Calculated properties

Formula	Case	Method	Remark	Result
low-density a-InGaZnO4 model with ρ = 5.53 g·cm⁻³	Ga atom (bonded to 4 O at 1.84 to 1.91 Å), quenched structure 8, no defects	r2SCAN with semicore states	such values missed their lab check; a learned potential made the glass	⁷¹Ga quadrupolar coupling constant C_Q 13.2 MHz
the reaction Ir(C2H4)2Cp(g) + 5/2 CH3CH(CH3)OH(g) → Ir(s) + 5/2 CH3C(CH3)O(g) + 9/2 C2H4(g)	-	r2SCAN+rVV10//rev-vdW-DF2	this method missed its lab check, putting depositions too far uphill	ΔE_elec of reaction 1.98 eV; Gibbs free energy change at 200 °C for gaseous reactants and products each at 1 bar -1.34 eV; Gibbs free energy change at 300 °C for gaseous reactants and products each at 1 bar -1.96 eV; Gibbs free energy change at 400 °C for gaseous reactants and products each at 1 bar -2.57 eV
SiBr2 adsorbed on Mo(111)	-	detailed balance with unit sticking on r2SCAN+rVV10//rev-vdW-DF2	the same calculation in rev-vdW-DF2 missed its lab check on binding energies	log10 of the thermal desorption rate constant k_des in s⁻¹ at 200 °C -26.6; log10 of the thermal desorption rate constant k_des in s⁻¹ at 300 °C -19.0; log10 of the thermal desorption rate constant k_des in s⁻¹ at 400 °C -13.8
clean (110) facet of W	reaction Ru(EtCp)2 → C14H17Ru* + H* (by C-H scission; Ru(EtCp)2 = bis(ethylcyclopentadienyl)ruthenium) at a full inhibitor layer of pyridine (bound by pyridine → C5H4N* + ½ H2; 4.7 per nm²), less one molecule per cell,, 1.48 nm² periodic slab, gas held at 10 Pa	transition-state theory on r2SCAN+rVV10	not checked against measurements; assumes that the H is carried off; the inhibitors move aside, over an unknown barrier; with estimated vibrations	base-10 logarithm of the per-site net rate in s⁻¹ at 150 °C, assuming no competing reactions 0.2; base-10 logarithm of the per-site net rate in s⁻¹ at 250 °C, assuming no competing reactions 0.1; base-10 logarithm of the per-site net rate in s⁻¹ at 350 °C, assuming no competing reactions -0.1
ZnMe2 adsorbed on bare β-Ga2O3(010)	not dissociated, surface concentration 0.73E14 cm-2	r2SCAN+rVV10	the surface is metastable, as it has a lower form; at best metastable, as a reacted form is lower in r2SCAN+rVV10	shortest adsorbate–surface Zn–Ga distance 2.41 Å; shortest adsorbate–surface C–Ga distance 2.10 Å; shortest adsorbate–surface Zn–O distance 1.99 Å; maximum adsorption-induced Zn–C bond length change 0.253 Å; maximum adsorption-induced C–H bond length change 0.019 Å
O-deficient orthorhombic Pca2_1 HfO2 with uncompensated vacancies on 1.56% of the O sites	0% biaxially strained (111) film, modeled with a cell of Hf32O63	DFT (PBEsol)	not checked against measurements	average clamped static dielectric constant 22.3; clamped out-of-plane dielectric constant of the film (static) 22.5; ⟨ε_∞⟩ 5.33; static relative permittivity ε_r along the long axis a at constant strain 20.0; κ along b (static, fixed strain) 24.7; clamped static relative permittivity along the polar axis c 22.2
clean Cu(111) surface after uptake of 9.1 F atoms/nm²	reaction F(g) → F(surface), 0.66 nm^2 surface supercell	rev-vdW-DF2//r2SCAN+rVV10	r2SCAN+rVV10 missed its lab check	integral reaction energy at this coverage, averaged from zero coverage -3.90 eV
α-alumina	V_{O} center, energetically preferred configuration in each charge state	DD-r2SCAN	the supercell may bias an open shell's anisotropy; not checked against measurements	lowest principal value of the elastic dipole tensor for q = +1, E_F = E_VBM (positive = expansive) -2.6 eV; intermediate principal component of the defect elastic dipole in charge state +1, Fermi energy at the valence-band maximum, positive for a defect that expands the host -0.8 eV; highest elastic dipole principal value for the defect with charge +1, Fermi level at the top of the valence band (expansion positive) 6.4 eV
O interstitial in amorphous In-Ga-O (In:Ga = 1:5)	at a site where it rests at charge 0 as a peroxide ion, with O bonded to Ga at 1.88 Å, In at 2.13 Å, and O bonded to Ga at 1.86 Å	r2SCAN meta-GGA	a learned potential made the glass; not checked against measurements, and a related check on crystals missed; one site in one model; includes a lasting rearrangement of the glass	(2−/0) thermodynamic transition level above the valence band edge 0.86 eV
a-In–Ga–Zn–O with cation ratio In:Ga:Zn = 2:1:3	In atom (neighbours O at 2.04, 2.05, 2.20, 2.24 and 2.34 Å; nearest metal In at 3.21 Å; 2.52 Å from the defect) at an O vacancy (charge +2; the missing O was bonded to 2 In and 2 Zn; nearest metals Zn at 2.5 Å, Zn at 2.5 Å, In at 2.5 Å, In at 3.0 Å and Zn at 3.1 Å)	HSE06 ΔSCF on r2SCAN geometries	not checked against measurements; a learned potential made the glass; without the cell's charged background, about 0.2 eV higher per unit of positive charge	indium 3d core-level binding energy minus its mean value in the film without defects 0.55 eV
F-loss channel forming RuF2Cl⁻ in DEA to gaseous RuF3Cl	-	r2SCAN-D4//ωB97X-D3(BJ)	not checked against measurements; a ground state's spin is unsure	thermodynamic threshold energy at 0 K 0.82 eV
gaseous In(allyl)Me2⁻	doublet, rearranged, anion of: (allyl)dimethylindium	ωB97X-D3(BJ)	-	minimum internuclear distance r_min(In–C) 2.223 Å